(11$\bar{2}$0) ordered AlAs$_{0.25}$Sb$_{0.75}$ surface (#156), 6.4 Å film by DFT-PBEsol -> CBM depth below vacuum 4.57 eV